La5Mn5O16 (space group P1); DFT-r2SCAN; heat of formation: -3.0 eV atom⁻¹
Ti3S (space group Cmcm), (041) surface; DFT-r2SCAN; surface energy per unit area: 1.9 J m-2
anti-ThCr2Si2-type La2BiO2, neutral missing O atom; DFT-r2SCAN; net magnetic moment of the vacancy supercell relative to the pristine supercell: 0.00 Bohr magnetons
Mg2AgAl (space group Fm-3m), (1 1 1) face; DFT-r2SCAN; vacuum work function: 3.7 eV